We ran hybrid DFT (HSE06) on YBSe3 in P21/c and found that its computed energy band gap is 2.27 eV.
When PuNb2O8 in C2/m is calculated with r²SCAN+U, the number of 6d electrons per plutonium atom in filled states is 1.5, the centre of gravity of the occupied Pu 6d states with respect to the top of the valence band is -3.77 eV, the number of 5f electrons per plutonium atom in filled states is 4.8, the centre of gravity of the occupied Pu 5f states with respect to the top of the valence band is -1.83 eV, the number of 4d electrons per niobium atom in filled states is 2.5 and the centre of gravity of the occupied Nb 4d states with respect to the top of the valence band is -3.60 eV.
We ran r²SCAN+rVV10 on MgCa2Br6 in C2/m and found that its ΔH_f is -2.09 eV/atom.
We ran DFT (r2SCAN) on BaCu2V2O8 in P-1 and found that its electron effective mass m_n* (density of states) is 12 m_0, its effective conduction band density of states (300 K) is 1e+21 per cm³, its E(next same-spin CB) − E(lowest CB) is 1.68 eV, its valence-band hole effective mass is 16 m_0, its m*_DOS,h is 19 m_0 and its N_v at room temperature is 2.1e+21 per cm³.
When Al4Pt3Rh in R3 is calculated with DFT (r2SCAN), the interband ε_2 at 0.5 eV is 28, the interband ε_2 at 0.75 eV is 15, the interband ε_2 at 1 eV is 22, the interband ε_2 at 1.25 eV is 27, the interband ε_2 at 1.5 eV is 17 and the interband ε_2 at 2 eV is 18.
When C15H14FNO2 in C2 is calculated with hybrid DFT (HSE06), the computed minimum direct band gap is 3.75 eV and the computed E_gap with SO coupling is 3.54 eV.
When divanadium phosphide in Pnma is calculated with DFT (r2SCAN), the 3d-projected local density of states at the Fermi level per eV per vanadium atom is 0.89 and the 3p-projected local density of states at the Fermi level per eV per phosphorus atom is 0.064.
We ran DFT (r2SCAN) on Pb13Rh4Eu3 in Pm-3n and found that its rhodium site moment is -0.02 Bohr magnetons.